First-principles data

With GGA-PBEsol, we obtain for tetragonal MgIn2Te4 (I-42m, tetragonal) (remark: without LO-TO splitting) a highest phonon wavenumber at q = 0 (without LO–TO splitting) of 253 1/cm.
Calculations on monoclinic ordered CdI1.5Cl1.5 (C2, monoclinic) (+3% (001) biaxial strain, out-of-plane dimension fixed) with HSE yield a calculated direct band gap of 3.579 eV.
With PET-OMat-S (machine-learned potential), we obtain for monoclinic Pb3SnSe4 (C2/m, monoclinic) an enthalpy of formation of -0.5 eV atom⁻¹.
Calculations on YMgAl (P-62m) with HSE03+SOC yield a D(E) averaged from about 0.2 eV below to about 0.2 eV above EF of 0.453 states/eV per atom.